Calculated properties

[PBEsol] TiAlW4 [Cmmm], superlattice, 1/1 stacking: average DOS within approximately ±0.4 eV of the Fermi level = 0.674 states/eV per atom